Simulation summary

Within r2SCAN, a Ga atom (bonded to 4 O; 3.69 Å from the defect) at interstitial H (charge -1; as H on metal; nearest metals In at 1.7 Å, Ga at 2.9 Å, In at 2.9 Å, Ga at 3.4 Å and Ga at 3.5 Å) in a-InGaZnO4 (low density, 5.53 g/cc) (remark: such values missed their lab check; a learned potential made the glass; usually not the lowest form at this charge; includes a lasting rearrangement of the glass; the sign means little, as η is near 1) is found to have a nuclear quadrupole coupling constant C_Q of ⁷¹Ga of 18.1 MHz and an EFG asymmetry parameter η of 0.94.
the reaction H2* → 2 H* on Rh(111) precovered with 7.9 O per nm² (1.01 nm² cell) was studied in r2SCAN+rVV10//rev-vdW-DF2 (remark: not checked against measurements; the search may have missed a lower arrangement of the layer; the slab's lower magnetic state isn't used), where its reaction energy with each species adsorbed separately equals -0.55 eV.
The reaction B-O + H2O → B-OH + H-O of one molecule with one B-O bond in borosilicate glass with four B to 15 Si (modelled as Si30B8O72) (at one 1.37 Å bond picked for a low product, with the attacked B bonded to 3 O, and the leaving O to 2 B at an angle of 130° to the bond) was studied in PBE0-D3(BJ) on r2SCAN+rVV10 geometries (remark: the glass is a bond-switching model), where its calculated E_LUMO − E_HOMO at Γ for the starting cell without the molecule equals 8.28 eV, its calculated supercell band gap at Γ with the unreacted molecule nearby equals 7.65 eV, its calculated Γ-point band gap of the cell at the transition state equals 8.10 eV and its calculated zone-center band gap of the reacted supercell equals 8.37 eV.
Within LAK on r2SCAN geometries, an O atom (bonded to 1 In, 2 Ga and 1 Zn at 1.85 to 2.35 Å) in a-In–Ga–Zn–O with cation ratio In:Ga:Zn = 2:2:1 (no defects, quench #1) (remark: such values missed their lab check; a learned potential made the glass) is found to have a ¹⁷O QCC (C_Q) of 2.33 MHz.
Within ωB97X-D3(BJ) (ωB97X-V for some structures), the gas-phase reaction MoCl5 + cyclo[CH2SiH2CH2SiH2] → Mo(CH2SiH2CH2SiH2Cl)Cl4 (second reactant: a molecular model of a carbosilane ring of two Si; surface modeled: a low-k organosilicate) is found to have an entropy of activation at 298 K and 1 bar (doublet pathway, from separated reactants) of -186.0 J/(mol K) and a ΔE_ZPE (doublet TS minus separated reactants) of 3.7 kJ/mol.
the reaction CH3OH* + Cl* → CH3O* + HCl* on the W(110) surface was studied in harmonic transition-state theory on optB88-vdW//rev-vdW-DF2 (remark: the same calculation in rev-vdW-DF2 missed its lab check on barriers), where its log10 of the forward reaction rate per site in s⁻¹ at unit coverages and 200 °C equals 1.6, its log10 of the forward reaction rate per site in s⁻¹ at unit coverages and 300 °C equals 3.9, its log10 of the forward reaction rate per site in s⁻¹ at unit coverages and 400 °C equals 5.5 and its log10(k_rev/s⁻¹) at 300 °C, per site at unit coverages equals 9.8.
An O atom (bonded to 1 In and 2 Ga at 1.84 to 2.25 Å) in a-In–Ga–Zn–O with cation ratio In:Ga:Zn = 1:4:1 (no defects, quench #2) was studied in r2SCAN with semicore states (remark: such values missed their lab check; a learned potential made the glass), where its ¹⁷O QCC (C_Q) equals -5.34 MHz.
Within r2SCAN ΔSCF on r2SCAN+rVV10 geometries, an F atom (bonded to W; F-W 1.84 Å; one of 2 alike) of intact adsorbed WF6 on hydroxylated monoclinic HfO2 (-111) facet with 2.3 terminal OH and 2.3 μ-OH groups per nm² (adsorption density 0.76 nm⁻²) (remark: not checked against measurements) is found to have a ΔBE(F 1s) vs. F bonded to W in WF6(g) of -3.05 eV, an initial-state contribution to the F 1s core-level shift relative to F bonded to W in gas-phase WF6 of -1.60 eV and a final-state effect on the F 1s core-electron binding energy shift from F bonded to W in gaseous WF6 of -1.45 eV.